Calculated properties

## Br adsorbed on clean Ag(111), coverage 1.2 nm⁻², reaction Br(g) → Br(surface), 0.86 nm² cell
r2SCAN+rVV10 results
remark: this method missed its lab check
coverage-averaged reaction energy, 0 → this coverage: -3.13 eV

## Cl adsorbed on clean Rh(111), coverage 5.4 nm⁻², reaction 1/2 Cl2(g) → Cl(surface), 0.75 nm² cell
rev-vdW-DF2//r2SCAN+rVV10 results
remark: r2SCAN+rVV10 missed its lab check; r2SCAN+rVV10's magnetism here may be an artefact
coverage-averaged reaction energy, 0 → this coverage: -2.10 eV
ΔEr averaged over the coverage interval starting at 4.0 nm⁻² and ending at this coverage: -1.98 eV

## F-covered Si(111) at 2.6 F atoms/nm², starting from the clean (2×2) reconstruction with adatoms and rest atoms, reaction 1/2 F2(g) → F(surface), 1.53 nm² cell
r2SCAN+rVV10 results
remark: this method missed its lab check on metals; a rebuilt layer, which a real surface needn't reach
coverage-averaged reaction energy, 0 → this coverage: -4.94 eV
ΔEr averaged over the coverage interval starting at 1.3 nm⁻² and ending at this coverage: -5.07 eV

## GaN(0001), with OH on three in four of the top Ga atoms and H2O on the rest, after adsorbing 7.6 HF per nm², reaction HF(g) → HF(surface, split or whole), 1.05 nm² cell
rev-vdW-DF2//r2SCAN+rVV10 results
remark: not checked against measurements; a rebuilt layer, which a real surface needn't reach; the polar slab has an unscreened field; the starting surface has a lower form
coverage-averaged reaction energy, 0 → this coverage: -1.13 eV
ΔEr averaged over the coverage interval starting at 5.7 nm⁻² and ending at this coverage: -1.08 eV

## Ge(100)-(2×1) passivated with one Cl per dimer atom, in which 3.1 Cl/nm² have been swapped for F, reaction Cl(surface) + 1/2 F2(g) → F(surface) + 1/2 Cl2(g), 1.28 nm² cell
r2SCAN+rVV10 results
remark: this method missed its lab check on metals
coverage-averaged reaction energy, 0 → this coverage: -1.51 eV

## initially adsorbate-free β-Si3N4(0001) surface in a rearranged configuration, carrying adsorbed Cl at 12.0/nm², reaction Cl(g) → Cl(surface), 1.50 nm² cell
HSE06//r2SCAN+rVV10 results
remark: not checked against measurements; a rebuilt layer, which a real surface needn't reach; its edge-sharing tetrahedra may be unusually reactive
coverage-averaged reaction energy, 0 → this coverage: -2.69 eV

## initially bare Ir(111), after adsorbing 15.7 H per nm², reaction 1/2 H2(g) → H(surface), 0.76 nm² cell
r2SCAN+rVV10 results
remark: this method missed its lab check
coverage-averaged reaction energy, 0 → this coverage: -0.56 eV
ΔEr averaged over the coverage interval starting at 11.8 nm⁻² and ending at this coverage: -0.53 eV

## (1-102)-oriented α-phase Al2O3 (initially adsorbate-free) with 2 Cl substituted per O removed, at 4.1 O removed per nm², reaction O(surface) + 2 HCl(g) → 2 Cl(surface) + H2O(g), 1.22 nm² cell
RPBE//r2SCAN+rVV10 results
remark: not checked against measurements; a rebuilt layer, which a real surface needn't reach
coverage-averaged reaction energy, 0 → this coverage: -0.80 eV
ΔEr averaged over the coverage interval starting at 1.6 nm⁻² and ending at this coverage: -0.61 eV